{"formula": "BiS₂Sc", "case": "slab model of the (010) surface, about 7 Å thick ({11-20} on the underlying hexagonal axes)", "xc": "vdW-DF-cx", "remark": "doubtful", "DOS within ~0.2 eV of E_F [states/eV per atom]": 0.116}
{"formula": "MgS", "sg": "Pmmn", "case": "neutral S vacancy (site 1 of 2), 72-atom cell", "xc": "HSE06 hybrid DFT", "theoretical largest gap near E_F [eV]": 3.001, "theoretical ε(lowest unoccupied) − ε(highest occupied) [eV]": 3.001}
{"formula": "hexagonal delafossite CuO₂Y", "case": "Br replacing O, 1 in 16", "xc": "GW (G0W0 from r²SCAN)", "theoretical ε(lowest unoccupied) − ε(highest occupied) [eV]": 1.180}
{"formula": "N₂OTi₆", "sg": "P3̄1m, trigonal", "case": "Bi replacing Ti, 5.56% Bi", "xc": "PBEsol+DMFT", "largest screened d-shell local moment in the paramagnetic phase [μ_B]": 0.120, "largest instantaneous d-electron local moment [μ_B]": 1.560}
{"formula": "RuV₁₁", "sg": "C2/m, monoclinic", "case": "Ti replacing vanadium (site 1 of 5), 1 in 22", "xc": "DFT (PBEsol)", "DOS within ~0.4 eV of E_F [states/eV per atom]": 1.355}
{"formula": "Al₄Ir₂Mn", "case": "slab model of the (0001) surface, about 13 Å thick (on the ordered crystal's own axes)", "xc": "DFT (PBEsol)", "DOS within ~0.2 eV of E_F [states/eV per atom]": 0.493, "spin polarisation in the vicinity of the Fermi level [%]": -43.51, "maximum local spin moment [μ_B]": 3.034}
{"formula": "ordered In₀.₆₂₅Ga₀.₃₇₅Se", "sg": "Pm, monoclinic", "case": "I replacing Se (site 8 of 8), 1 in 16", "xc": "r²SCAN+D3(BJ)", "lattice parameter a [Å]": 6.823, "unit cell dimension b [Å]": 3.936, "cell length c [Å]": 16.75, "average of the 3 shortest interatomic distances from the doping site [Å]": 2.990, "atomic volume change ΔΩ/Ω_0 [%]": 1.829}
{"formula": "BaAg2F12", "sg": "P-4m2", "xc": "rev-vdW-DF2", "volume [Å^3/atom]": 16.6}
{"formula": "Cu₂Pd₇", "sg": "P3̄1m, trigonal", "xc": "HSE06 hybrid DFT", "elastic stiffness coefficient c33 [GPa]": 255.2, "elastic stiffness coefficient c44 [GPa]": 39.32, "polycrystalline Poisson's ratio ν (Hill average)": 0.395}
{"formula": "Al3GaTi2O10", "sg": "Cm", "xc": "r2SCAN meta-GGA", "calculated density [g/cm³]": 4.052, "⟨d_NN⟩ [Å]": 1.861, "lattice parameter a [Å]": 9.468, "unit cell dimension b [Å]": 3.608, "cell length c [Å]": 9.751, "cell angle beta (conventional cell) [degrees]": 90.49}
{"formula": "MoNi₅Pt₆", "sg": "Immm, orthorhombic", "xc": "DFT (PBEsol)", "polycrystalline longitudinal elastic wave velocity v_l [km s⁻¹]": 4.982, "S-wave velocity of the polycrystalline material [km s⁻¹]": 2.591, "Debye temperature from elastic wave velocities [K]": 365.7}
{"formula": "Cd3Y3Au2Ag", "sg": "P-62m", "xc": "HSE06 hybrid DFT", "DOS within ~0.4 eV of E_F [states/eV per atom]": 0.566}
{"formula": "FeGaMnMo", "sg": "F4̄3m, cubic", "xc": "MACE-MPA-0 (machine-learned potential)", "volume [Å^3/atom]": 13.1}
{"formula": "LuNb₄Sc₃Si₄", "sg": "I4mm, tetragonal", "xc": "HSE06 hybrid DFT", "remark": "doubtful: it includes the strain energy of another functional's geometry", "alloy formation enthalpy from the P4/nmm parent compounds ScNbSi and LuNbSi [meV atom⁻¹]": 4.429}
{"formula": "(010) HfO₈RuW₂ surface", "sg": "Cmm2, orthorhombic", "case": "3.4 Å film", "xc": "r²SCAN+rVV10", "specific surface energy [J/m2]": 1.31}
{"formula": "CdI2-type Br₂Co", "case": "2D sheet, 4 layers", "xc": "LDA+U", "maximum local spin moment [μ_B]": 2.574}
{"formula": "Sc3Pt2", "sg": "P-3m1", "xc": "SevenNet-l3i5 (machine-learned potential)", "G_VRH [GPa]": 23.27, "VRH-averaged elastic modulus E [GPa]": 64.00, "elastic stiffness coefficient c11 [GPa]": 137.7, "elastic stiffness coefficient c12 [GPa]": 90.12, "elastic stiffness coefficient c13 [GPa]": 65.16, "elastic stiffness coefficient c33 [GPa]": 89.58}
{"formula": "Si₂Sr", "sg": "R3̄m, rhombohedral", "case": "neutral missing Si atom (site 1 of 2), 24-atom cell, Si-rich", "xc": "PET-MAD-S 1.6 (machine-learned potential)", "energy of formation [eV]": 2.50}
{"formula": "orthorhombic B₂Ru", "case": "Y replacing Ru, 1 in 8", "xc": "DFT-LDA", "remark": "doubtful: it includes the strain energy of another functional's geometry", "ΔE_sub [eV]": 3.04}
{"formula": "AlNi", "sg": "P3m1, trigonal", "experiment": "AlNi (CsCl structure, Pm-3m): band gap = 0 eV (metallic, no gap)", "xc": "r2SCAN meta-GGA", "theoretical E_g [eV]": 0.00}
{"formula": "Cr₅CuSe₈", "sg": "I4̄m2, tetragonal", "case": "neutral missing Se atom (next to 3 Cr and 1 Cu), 28-atom cell, from the pure elements", "xc": "r2SCAN meta-GGA", "energy of formation [eV]": 2.37}
{"formula": "(100) CGa₂Mn₂Sc₂ surface", "sg": "C2/m, monoclinic", "case": "13.0 Å film", "xc": "DFT (PBEsol)", "remark": "doubtful", "workfunction [eV]": 4.01}
{"formula": "Cu₆PtZn", "sg": "P4/mmm, tetragonal", "case": "neutral missing Zn atom, 32-atom cell, from the pure elements", "xc": "r2SCAN meta-GGA", "energy of formation [eV]": 1.59}
{"formula": "RuSn4", "sg": "Ccce", "case": "(110) surface, 10.9 Å film", "xc": "HSE06 hybrid DFT", "theoretical E_g [eV]": 0.00}
{"formula": "AsNiZn", "sg": "F4̄3m, cubic", "case": "In replacing Zn, 1 in 8", "xc": "DFT (PBEsol)", "ΔE_sub [eV]": 0.34}
{"formula": "Al₅CoSc₃", "sg": "Amm2, orthorhombic", "case": "neutral native Co interstitial, 36-atom cell, from the pure elements", "xc": "HSE06 hybrid DFT", "remark": "doubtful: it includes the strain energy of another functional's geometry", "energy of formation [eV]": 1.04}
{"formula": "B₂CV₅", "sg": "I4/mcm, tetragonal", "case": "neutral missing B atom, 32-atom cell", "xc": "HSE06 hybrid DFT", "DOS within ~0.4 eV of E_F [states/eV per atom]": 0.316}
{"formula": "(100) RhSnSr surface", "sg": "P4/nmm, tetragonal", "case": "6.7 Å film", "xc": "HSE06 hybrid DFT", "remark": "doubtful: it includes the strain energy of another functional's geometry", "specific surface energy [J/m2]": 0.71}
{"formula": "(001) Rb surface", "sg": "I4/mmm, tetragonal", "case": "21.3 Å film", "xc": "WC", "DOS within ~0.2 eV of E_F [states/eV per atom]": 0.837}
{"formula": "(001) ordered PbS₀.₅Se₀.₅ surface", "sg": "P4/nmm, tetragonal", "case": "12.3 Å film", "xc": "r²SCAN+SOC", "specific surface energy [J/m2]": 0.15}
{"formula": "Ga5AlP2Sb4", "sg": "P3m1", "case": "Cd substituting for Al, 1 in 4", "xc": "SCAN+rVV10", "remark": "doubtful", "total spin magnetic moment of the cell [μ_B]": 0.922}
{"formula": "AsInTeZn", "sg": "R3m, rhombohedral", "xc": "HSEsol", "theoretical largest gap near E_F [eV]": 0.965, "theoretical ε(lowest unoccupied) − ε(highest occupied) [eV]": 0.965}